PBEsol gives CsLaLuF7 (Amm2) (remark: doubtful) an orientationally averaged effective hole mass (harmonic average) of 7.031 m0.

rVV10 predicts that WMoTeS2Se (Pm) (remark: doubtful: it relaxed to a cell whose proportions differ from the given one's by over 8%) has an orientationally averaged effective hole mass (harmonic average) of 1.101 m0, a G_Hill of 30.45 GPa, a Young's modulus (Voigt–Reuss–Hill average) of 75.46 GPa, an ω_max(Γ) of the simulation cell of 388.1 1/cm, an energy relative to the composition-weighted average of WMoS3Se and WMoTe3Se in their R3m forms of 6.059 meV per atom and an isotropic Poisson ratio (VRH) of 0.239.

vdW-DF2 gives Ca2LaTaO6 (C2/m) an orientationally averaged effective hole mass (harmonic average) of 2.362 m0.

rMS-RPBEl predicts that AlGaSi2O6 (P31m) has an orientationally averaged effective hole mass (harmonic average) of 0.699 m0 and an energy relative to the composition-weighted average of GaSiO3 and AlSiO3 in their P-31m forms of -19.42 meV per atom.

HISS predicts that VSbO5 (C2/c) (remark: doubtful) has an orientationally averaged effective hole mass (harmonic average) of 4.060 m0.

r²SCAN gives CsLiHgTe2 (Cmme) (remark: doubtful) an orientationally averaged effective hole mass (harmonic average) of 1.335 m0.

LDA+U gives ZnHfO3 (R-3) an orientationally averaged effective hole mass (harmonic average) of 1.506 m0.

AM05 gives InGaSTe (Pm) an orientationally averaged effective hole mass (harmonic average) of 0.661 m0.